Calculated properties

MgVO3 (Cmcm), start: r²SCAN by DFT (r2SCAN) → band gap of the r2SCAN starting point for G0W0 1.94 eV